Calculated properties

[r2SCAN+rVV10] Cs2ZnTe2 (Ibam): electron mass (along c) = 0.36 m_e, electron mass (along a) = 3.9 m_e, electron mass (along b) = 4.3 m_e
[r2SCAN meta-GGA] tetragonal GaPd4Sr2Ge3 (#115): shear modulus = 30.1 GPa, Young's modulus = 81.3 GPa, Poisson ratio = 0.35, density = 7.47 g/cm³, hydrostatic bulk modulus = 91.6 GPa, universal anisotropy index = 0.83
[r2SCAN meta-GGA] orthorhombic RuCsTeO6 (#74): nearest neighbours (Ru–O) = 1.88 Å, nearest neighbours (Te–O) = 1.91 Å, nearest neighbours (Cs–O) = 3.10 Å
[r2SCAN meta-GGA] monoclinic ZnLa2O4 (#12): distance to the next valence band = 0.03 eV
[r2SCAN meta-GGA] orthorhombic IrRh5Cr2 (#55): volume = 13.6 Å³/atom
[r2SCAN+rVV10] Ag4SiTe5 (I4): computed band gap = 0.00 eV
[r2SCAN meta-GGA] tetragonal Zn3Ag2Hf (#123): resistivity times mean free path along worst axis = 23.3 ×10⁻¹⁶ Ω m²
[r2SCAN meta-GGA] tetragonal Ga2InGe2 (#139): resistivity times mean free path along worst axis = 23.1 ×10⁻¹⁶ Ω m²